Computed values

Formula & Space group & Method & Result \\
\hline
Ag6CdSb & Pmm2, no. 25 & r2SCAN & density 9.81 g/cm³; energy above competing phases 33 meV/atom; cohesive energy 2.60 eV/atom; states at Fermi level 0.28 per eV per atom \\
RuSi2P2 & Cc & r2SCAN, of the electrons alone, at long wavelengths & refractive index 4.012; birefringence 0.153 \\